First-principles data

Q: What does rev-vdW-DF2 give for H2O on Rh(111) in the presence of preadsorbed EtCp (1.9 ligands/nm²) (A = 1.57 nm²) (remark: this method missed its lab check on clean surfaces)?
A: The adsorption energy E_ads (negative = bound) is -0.44 eV.

Task: estimate the r2SCAN+rVV10//rev-vdW-DF2 result for Ir(acac)3 adsorbed on Ir(111) precovered with 3.7 CH3 per nm² (1.61 nm² cell, acac: acetylacetonate) (remark: the same calculation in rev-vdW-DF2 missed its lab check on clean surfaces).
Answer: adsorption energy E_ads (negative = bound) -2.36 eV and change in adsorption energy relative to the clean surface (positive = weaker binding) 0.69 eV

Q: What does r2SCAN+rVV10//rev-vdW-DF2 give for H2 adsorbed on Al-terminated γ-TiAl(110) precovered with 4.4 N(CH3)2 per nm² (A = 1.37 nm²) (remark: the same calculation in rev-vdW-DF2 missed its lab check on clean surfaces; the slab's lower magnetic state isn't used)?
A: The adsorption energy E_ads (negative = bound) is -0.07 eV and the change in adsorption energy relative to the clean surface (positive = weaker binding) is -0.04 eV.

Q: What does ωB97M-V//r2SCAN+rVV10 give for MeOH adsorbed on fluorinated monoclinic ZrO2(001), with 7.5 bridging F per nm² (molecularly adsorbed at 0.93 per nm²) (remark: not checked against measurements)?
A: The adsorption energy (negative if bound) is -1.45 eV.

Q: What does rev-vdW-DF2 give for atomic Cl adsorbed on Si-terminated Mo3Si(110) precovered with 17.7 F per nm² (1.35 nm² cell) (remark: this method missed its lab check on clean surfaces; the surface itself rearranges; the layer rearranges into a higher form than its reference, and a lower one may exist)?
A: The adsorption energy E_ads (negative = bound) is -2.27 eV and the change in adsorption energy relative to the clean surface (positive = weaker binding) is 1.08 eV.

Task: estimate the r2SCAN+rVV10//rev-vdW-DF2 result for SiHCl3 on Si-terminated C54 TiSi2(111) with preadsorbed N(CH3)2 (3.7 nm⁻²) (A = 1.36 nm²) (remark: the same calculation in rev-vdW-DF2 missed its lab check on clean surfaces).
Answer: adsorption energy E_ads (negative = bound) -0.41 eV

Task: estimate the RPBE//rev-vdW-DF2 result for atomic Cl adsorbed on Si-terminated CoSi2(111) precovered with 3.4 (EtCp) per nm² (1.49 nm² cell) (remark: the same calculation in rev-vdW-DF2 missed its lab check on clean surfaces; the layer rearranges into a lower form than its reference).
Answer: adsorption energy E_ads (negative = bound) -2.05 eV

Q: What does HSE06-D3//r2SCAN+rVV10 give for W(CO)6 adsorbed on α-cristobalite SiO2(101) with 4.9 F per nm² (molecularly adsorbed at 0.61 per nm²) (remark: not checked against measurements)?
A: The adsorption energy (negative if bound) is -0.57 eV.

Q: What does r2SCAN+rVV10//rev-vdW-DF2 give for Ru(tmm)(CO)3 adsorbed on Ru(10-15) precovered with 8.9 CO per nm² (1.69 nm² cell, tmm: trimethylenemethane) (remark: the same calculation in rev-vdW-DF2 missed its lab check on clean surfaces; an adsorbed state may be short-lived)?
A: The adsorption energy E_ads (negative = bound) is -3.65 eV.

Task: estimate the optB88-vdW//rev-vdW-DF2 result for CH3Br on the Si-terminated ZrSi2(021) surface (axes c < a < b) (remark: the same calculation in rev-vdW-DF2 missed its lab check).
Answer: adsorption energy E_ads (negative = bound) -0.61 eV and ΔE_form with CH4, HBr and H2 gases as the energy reference 0.12 eV

Task: estimate the HSE06-D3//r2SCAN+rVV10 result for W(CO)6 adsorbed on bare Si0.5Ge0.5(100), with buckled dimers (p(2×2)) (coverage 0.82 per nm², intact) (remark: the same calculation in r2SCAN+rVV10 missed its lab check; one random arrangement of the alloy).
Answer: adsorption energy (negative if bound) -0.71 eV

Q: What does rev-vdW-DF2 give for Si2H6 on F/Mo(321) at an F precoverage of 10.8 atoms/nm² (A = 1.11 nm²) (remark: this method missed its lab check on clean surfaces; an adsorbate has partly split; an adsorbed state may be short-lived; it may split as it lands)?
A: The adsorption energy E_ads (negative = bound) is -1.31 eV and the change in adsorption energy relative to the clean surface (positive = weaker binding) is 1.45 eV.